Computed values

ZnAlSbTe in Pmm2, wavelength: 248; HSE06 with independent particles, at long wavelengths; long-wave refractive index by independent particles on HSE06's bands: 2.89; long-wave birefringence by independent particles on HSE06's bands: 0.017